Calculated properties

InGaZnO4 (P2/m), complex formed by an aluminum dopant on a gallium site and fluorine in an interstitial position, Ga and Zn ordered in rows, charge 0, spin 1/2, about C1 symmetry, nucleus: Ga with 5 O at 1.87 to 2.14 Å, 3.44 Å from the atom with the most spin / DD-PBE0 on HSE06 geometries / ⁶⁹Ga nuclear quadrupole coupling eQV_zz/h: 6.83 MHz / net spin within the atom's Voronoi cell: -0.001 electrons
amorphous oxide of In and Ga in the atomic ratio 3:1, defect-free / HSE06 ΔSCF on r2SCAN geometries (remark: such values missed their lab check; a learned potential made the glass) / change in the mean binding-energy difference O 1s less In 3d (relative to crystalline In2O3, highest of 4 quenched samples): -0.01 eV / 1σ variation of the shift in mean ΔBE(O 1s − In 3d) across 4 quenched models: 0.04 eV
otherwise H-covered Si(001)-2×1 with rebonded SB steps, reaction BH2* + H* → BH* + H2(g) (elimination from an adsorbed fragment; the group's H leaves with the other site's H) at two neighbouring rebonded atoms at a step's foot (Si-BH2 and Si-H), 4.73 nm² cell / rev-vdW-DF2//r2SCAN+rVV10 (remark: not checked against measurements; the initial surface has a lower form; the surface rearranged as it relaxed) / reaction energy to separated products at the most favourable site found: 0.76 eV
uncovered W(100) substrate, one impact of a neutral 15 eV He atom, incident along the normal, on a line that passes 1.29 Å from W at the top and 1.64 Å from W at the top, slab at 0 K / r2SCAN molecular dynamics (remark: not checked against measurements; one trajectory, not a mean) / residual broken-bond count in the slab: 0.00
SiF3-OSO2OH in water, before any attack on the bond shown by the dash / B3LYP-D4/C-PCM / r(Si–O_leaving): 1.633 Å
lone K adatom on a suspended 1H-MoS2 sheet, one layer thick, with a 21.8° tilt boundary of pentagons and heptagons with S-S bonds / HSE06+rVV10 on r2SCAN+rVV10 geometries (remark: not checked against measurements; assumes that the spin changes freely) / out-of-plane migration barrier through the layer from the landing site: 6.83 eV
Al (single atom) / free-standing 1L h-BN with one V_B / rev-vdW-DF2 on r2SCAN+rVV10 geometries (remark: the same calculation in r2SCAN+rVV10 missed its lab check) / E_sheet + E_free atom − E_sheet+atom at the most stable site: 10.78 eV / ΔE_TS for atom permeation, referenced to the gas-phase atom: -10.35 eV / energy of the lowest-energy site referenced to the adatom on the pristine sheet: -10.46 eV / transition-state energy of through-layer migration, adatom on the pristine layer as reference: -10.03 eV
gaseous WO(NH2)⁺, triplet, cation of: amidooxotungsten / ωB97M-V//ωB97X-D3(BJ) (remark: the singlet is spin-contaminated, so the true gap may differ much; a ground state's spin is unsure) / relative electronic energy of the singlet (triplet = 0): 0.14 eV
dissociative electron attachment to gas-phase PHCl2 yielding H⁻ and PCl2 / B2GP-PLYP-D3(BJ)//ωB97X-D3(BJ) (remark: not checked against measurements) / thermodynamic threshold energy at 0 K: 2.44 eV
substitutional Al on one Si site 4.4 Å below the Si-terminated (112) surface of tetragonal WSi2 / rev-vdW-DF2 / h_Al above the clean-surface top atomic plane: -4.38 Å / off-site displacement of Al: 0.03 Å / nearest Al–Si separation: 2.62 Å / nearest Al–W separation: 2.64 Å / Bader charge on Al: 1.78 e / largest shift in a host atom's position: 0.26 Å
beta-Si3N4 (P63/m), oxygen in an interstitial position, charge 0 / r²SCAN / q_Bader(N) for one atom 3.1 Å from the defect center: -2.31 e / mean Bader charge on 2 Si atoms at 3.2 Å from the defect centre: 3.08 e / mean Bader charge on 2 N atoms at 3.3 Å from the defect centre: -2.31 e
Ti(NMe2)4 adsorbed on bare InP(110), coverage 0.68 per nm², intact / rev-vdW-DF2//r2SCAN+rVV10 (remark: the same calculation in r2SCAN+rVV10 missed its lab check) / ΔE_ads (negative means binding): -1.20 eV
La substituting for Zr paired with an O vacancy at the 180° domain wall on (010) in polar orthorhombic (Pca2₁) ZrO2, with the tetragonal pattern kept and the polar layers in register, charge +1, defect at (0, 0, 0) and (-0.25, -0.25, -0.25) of the non-polar parent's cell, 3-fold O site, one defect per 54 Å² of wall, wall moving with oxygen staying in its cation tetrahedron / HSE06 on r2SCAN+rVV10 geometries (remark: not checked against measurements) / barrier to domain-wall motion in the defect-free reference, same wall area: 0.041 eV
Si dangling bond (backed by one Ge, one O and one Si) near the interface of HfO2/SiO2 on Si0.75Ge0.25(001) strained to Si, 0.6 Å into the Si0.75Ge0.25 from interface 1, the upper (001) face of Si0.75Ge0.25 against SiO2, total charge -1, reaction: Si-H + H in a bond of the channel → bare Si + H2 / HISS (remark: one path at one site in one model; the bonds that change differ from those named; an end point may not be fully relaxed; more than one step, with one saddle converged; the same calculation in HSE06 missed its lab check) / energy of the transition state relative to the neutral dangling bond alone, H2 in the gas and an electron at the conduction edge of Si0.75Ge0.25: 1.23 eV
AlN in the flat-layer P6_3/mmc-type hexagonal structure (planarity imposed), with Ca on 16.7% and Zr on 16.7% of cation sites, stress-free, one quasi-random Al32Ca8Zr8N48 cell / r2SCAN+rVV10 (remark: not checked against measurements) / unit-cell parameter a: 3.480 Å / cell length c: 4.419 Å
aqueous half-reaction [Mn(OH)(H2O)5]²⁺ + H⁺ + e⁻ ⇌ [Mn(H2O)6]²⁺ / LC-ωPBE-D3(BJ)/SMD//B3LYP-D4 with no outer waters (remark: the same calculation in ωB97M-V/SMD missed its lab check; the method's mean absolute error on like measurements is 0.44 V) / standard electrode potential relative to the standard hydrogen electrode (SHE): 1.76 V
gaseous InMe2F, name: fluorodimethylindium / binary-encounter-Bethe (BEB) theory on Hartree-Fock orbitals with an ωB97M-V threshold (remark: not checked against measurements) / total ionisation cross section σ_ion for 12 eV electrons: 0.263 Å² / total ionisation cross section σ_ion for 15 eV electrons: 0.845 Å² / total ionisation cross section σ_ion for 20 eV electrons: 3.03 Å² / total ionisation cross section σ_ion for 30 eV electrons: 6.21 Å² / total ionisation cross section σ_ion for 50 eV electrons: 9.35 Å² / total ionisation cross section σ_ion for 70 eV electrons: 10.3 Å²
CH3CO* → CH3C* + O* on Ru(10-15) / harmonic transition-state theory on rev-vdW-DF2 (remark: this method missed its lab check on barriers) / log10(k_f/s⁻¹) at 200 °C: 7.0 / log10(k_f/s⁻¹) at 300 °C: 8.0 / log10(k_f/s⁻¹) at 400 °C: 8.7 / lg(k_rev/s⁻¹) at 300 °C, site-normalised, unit coverages: -1.1
an extra F atom in amorphous TiN, in one cell, at the highest saddle of the easiest endless path, with nearby atoms Ti 2.03, Ti 2.03, Ti 2.09, N 2.23 Å away, without zero-point energy / RPBE on rescaled r2SCAN geometries (remark: not checked against measurements; for H in metallic glasses such barriers are mostly above the measured ones; a learned potential made the glass) / per-atom activation energy of the permeation coefficient with F2 gas as the reference state: -1.31 eV / E_a,diff: 2.11 eV
the gas-phase dissociation TaF5(thf)⁺ (in loosely held pieces) → TaF4(thf) + F⁺, thf: tetrahydrofuran / ωB97M-V//ωB97X-D3(BJ) (remark: not checked against measurements) / ΔE of dissociation at 0 K: 13.52 eV
V_O defect in the interface region of a-Al2O3 on a-InGaZnO4, 1.6 Å into the amorphous InGaZnO4 from interface 2, total charge +2, reaction: H in the O vacancy + H on a nearby anion → the vacancy + H2 / r²SCAN (remark: one path at one site in one model; an end point may not be fully relaxed; the products have a lower arrangement; not checked against measurements) / backward barrier: 0.08 eV
YCu2Si2 (I4/mmm), r2SCAN structure / r2SCAN + Boltzmann transport with a constant mean free path (remark: this method missed its lab check) / n_H(295 K) from the magnitude of the mean Hall coefficient: 1.90 ×10²² cm⁻³ / 295 K Hall mobility per nm of MFP: 2.05 cm²/Vs
gas-phase dissociative ionization e⁻ + YMe2 → YMe + CH3⁺ + 2 e⁻ / ωB97M-V//ωB97X-D3(BJ) (remark: not checked against measurements) / thermodynamic threshold energy at 0 K: 12.06 eV
substitutional nitrogen impurity (N_O) in amorphous In-Ga-Zn-O of composition In:Ga:Zn = 2:1:3, at an O site originally bonded to Ga at 1.86 Å, Zn at 1.95 Å, Ga at 1.95 Å / HISS (remark: a learned potential made the glass; not checked against measurements, and a related check on crystals missed; one site in one model) / (-/+) level's depth below the conduction band minimum: 1.05 eV / (-/+) level relative to the valence band maximum: 2.07 eV
hydroxylated α-cristobalite SiO2(101) (single silanols, 4.9 OH/nm²), surface O atom (bonded to H and Si, and to Zr of the adsorbate; 0.2 Å above the adsorbate-free surface's top heavy atom) beside intact adsorbed ZrBr4, coverage 0.61 per nm² / r2SCAN ΔSCF on r2SCAN+rVV10 geometries (remark: its lab check passed, but had no case like this) / BE(O 1s) relative to E_vac of the surface prior to adsorption (single-line experimental calibration): 539.83 eV / oxygen 1s core-electron binding energy shift (ΔCEBE) from the same level in the substrate: 1.86 eV / ΔBE_initial(O 1s) vs. substrate peak: 1.73 eV / relaxation contribution to the O 1s chemical shift with respect to the substrate peak: 0.13 eV
AlSb (F-43m), phosphorus dopant on an antimony site, neutral / r2SCAN + T-matrix and Boltzmann transport (remark: this method missed its lab check) / defect density required to reduce the lattice thermal conductivity by 10% at 300 K: 4.8e+18 cm⁻³ / defect density required to reduce the lattice thermal conductivity by 50% at 300 K: 9.5e+19 cm⁻³
RhSi (Pnma), O bound to the Rh vacancy / RPBE on rescaled r2SCAN geometries (remark: not checked against measurements) / log10 of the vacancy-to-host-atom ratio at which half of the oxygen is trapped at 100 °C: -37.8 / log10 of the vacancy-to-host-atom ratio at which half of the oxygen is trapped at 400 °C: -21.0 / log10 of the vacancy-to-host-atom ratio at which half of the oxygen is trapped at 800 °C: -13.2
threefold-coordinated Ga atom with one dangling bond and three N neighbours, near the interface between SiO2 and the polar faces of GaN, 0.7 Å into the GaN from interface 1, the Ga face, (0001), of GaN against SiO2, total charge 0, reaction: Ga• + H2 → Ga-H + H / HISS + transition-state theory with a kT/h prefactor (remark: one path at one site in one model; the released atom ends up bonded, not free; an end point may not be fully relaxed; not checked against measurements) / common logarithm of the forward rate coefficient in s⁻¹, with zero-point correction, at 125 °C: 2.7 / common logarithm of the forward rate coefficient in s⁻¹, with zero-point correction, at 400 °C: 7.1 / decadic logarithm of the ZPVE-corrected rate constant of the reverse reaction in s⁻¹ at 125 °C: 8.5 / decadic logarithm of the ZPVE-corrected rate constant of the reverse reaction in s⁻¹ at 400 °C: 10.6
amorphous In-Ga-Zn oxide (In:Ga:Zn = 1:1:4), Zn atom (bonded to 4 O and 1 H; to 4 O without the defect; 1.89 Å from the defect) at an O vacancy holding two H (charge +2; as one H on metal and a hydroxyl; the missing O was bonded to 2 Ga and 1 Zn; nearest metals Ga at 1.8 Å, Zn at 1.9 Å, Ga at 2.0 Å, Ga at 3.2 Å and Ga at 3.4 Å) / LAK on r2SCAN geometries (remark: such values missed their lab check; a learned potential made the glass) / ⁶⁷Zn NQCC (C_Q): -17.2 MHz
SiH2Cl* on Si-terminated C54-TiSi2(111) precovered with 8.8 Si*/nm², 1.36 nm² cell / rev-vdW-DF2 / minimum Si-Si bond length between adsorbate and surface: 2.34 Å / silicon–hydrogen bond length in the adsorbate: 1.49 Å / silicon–chlorine bond length in the adsorbate: 2.08 Å
the gas-phase ion-pair formation e⁻ + HfCl(NH2)2 → HfCl(NH2)⁺ + NH2⁻ + e⁻ / B2GP-PLYP-D3(BJ)//ωB97X-D3(BJ) (remark: not checked against measurements) / thermodynamic threshold energy at 0 K: 10.65 eV
O_i in a-In-Zn-O (In:Zn = 5:1), at a site where it rests at charge 0 as a peroxide ion, with O bonded to In at 2.13 Å, In at 2.21 Å, and O bonded to In at 2.14 Å, In at 2.33 Å, In at 2.63 Å / r²SCAN (remark: a learned potential made the glass; not checked against measurements, and a related check on crystals missed; the RPA puts such levels lower in energy; one site in one model) / (2-/0) level's depth below the conduction band minimum: 0.17 eV